{"formula": "Hf3 Y4", "sg": "I4/mmm, No. 139", "xc": "HSE", "remark": "doubtful: the average over energy may be far from the value at the Fermi level itself, and can even change the other way", "density of electronic states g(E) within roughly 0.2 eV on either side of the Fermi level [states/eV per atom]": 0.973}
{"formula": "Fe2 Ga1 Ge1 Mn4", "sg": "Pmmm, No. 47", "xc": "r²SCAN", "remark": "doubtful: the average over energy may be far from the value at the Fermi level itself, and can even change the other way", "density of electronic states g(E) within roughly 0.2 eV on either side of the Fermi level [states/eV per atom]": 0.735}
{"formula": "Mo1 P2", "sg": "Cmc21, No. 36", "xc": "r2SCAN+rVV10", "density of electronic states g(E) within roughly 0.2 eV on either side of the Fermi level [states/eV per atom]": 0.157}
{"formula": "Ag1 Au6 Pt1", "sg": "I4/mmm, No. 139", "xc": "GGA-PBEsol", "density of electronic states g(E) within roughly 0.2 eV on either side of the Fermi level [states/eV per atom]": 0.313}
{"formula": "ZrTiSe2S2", "sg": "P2/m", "case": "-0.75% biaxial strain in the (100) plane", "xc": "optB88-vdW", "density of electronic states g(E) within roughly 0.2 eV on either side of the Fermi level [states/eV per atom]": 0.088}
{"formula": "Cu1 Pd1 Sn6", "sg": "R-3, No. 148", "xc": "r2SCAN+rVV10", "density of electronic states g(E) within roughly 0.2 eV on either side of the Fermi level [states/eV per atom]": 0.388}
{"formula": "B3 C2 Gd2", "sg": "Cmmm, No. 65", "case": "-0.75% uniaxial strain along [001]", "xc": "r²SCAN", "density of electronic states g(E) within roughly 0.2 eV on either side of the Fermi level [states/eV per atom]": 0.262, "spin polarisation of the electronic states near the Fermi level [%]": 6.15, "largest local magnetic moment (spin contribution) [Bohr magnetons]": 6.832}
{"formula": "Cl6 Cs1 Tc1", "sg": "R-3m, No. 166", "xc": "GGA-PBEsol", "density of electronic states g(E) within roughly 0.2 eV on either side of the Fermi level [states/eV per atom]": 1.139}
{"formula": "Mg5 Sc3", "sg": "I4/mmm, No. 139", "xc": "LAK", "density of electronic states g(E) within roughly 0.2 eV on either side of the Fermi level [states/eV per atom]": 0.769}
{"formula": "Co7 Ni2", "sg": "Immm, No. 71", "case": "+2% biaxial strain in the (100) plane, other dimensions held", "xc": "GGA-PBEsol", "density of electronic states g(E) within roughly 0.2 eV on either side of the Fermi level [states/eV per atom]": 1.111, "spin polarisation of the electronic states near the Fermi level [%]": -72.16, "largest local magnetic moment (spin contribution) [Bohr magnetons]": 1.735, "strain energy per atom [meV atom⁻¹]": 14.04, "direction-averaged in-plane stress σ_ip (positive for tension) [GPa]": 10.24}
{"formula": "Si1 Ta1 V1", "sg": "P4/nmm, No. 129", "xc": "HSE", "density of electronic states g(E) within roughly 0.2 eV on either side of the Fermi level [states/eV per atom]": 0.351}
{"formula": "Fe2Co4Pd", "sg": "R3m", "xc": "TM", "density of electronic states g(E) within roughly 0.2 eV on either side of the Fermi level [states/eV per atom]": 0.949, "spin polarisation of the electronic states near the Fermi level [%]": -66.11, "largest local magnetic moment (spin contribution) [Bohr magnetons]": 2.556}
{"formula": "Co4 Cu1 Pd1", "sg": "P-6, No. 174", "case": "+1.6% uniaxial strain along [11-20]", "xc": "GGA-PBEsol", "density of electronic states g(E) within roughly 0.2 eV on either side of the Fermi level [states/eV per atom]": 0.923, "spin polarisation of the electronic states near the Fermi level [%]": -68.80, "largest local magnetic moment (spin contribution) [Bohr magnetons]": 1.773, "strain energy per atom [meV atom⁻¹]": 1.949, "stress along the uniaxial loading direction (positive for tension) [GPa]": 3.434}
{"formula": "K2 O6 Ru1 Sc1", "sg": "Fm-3m, No. 225", "xc": "MS0", "density of electronic states g(E) within roughly 0.2 eV on either side of the Fermi level [states/eV per atom]": 0.397}
{"formula": "O2 W1 Zn1", "sg": "R-3m, No. 166", "xc": "r²SCAN", "density of electronic states g(E) within roughly 0.2 eV on either side of the Fermi level [states/eV per atom]": 0.414, "mean magnitude of the group velocity on the Fermi surface [10⁵ m/s]": 5.925}
{"formula": "Mo1 S1 Se5 Sn2", "sg": "P3m1, No. 156", "xc": "rev-vdW-DF2", "density of electronic states g(E) within roughly 0.2 eV on either side of the Fermi level [states/eV per atom]": 0.318}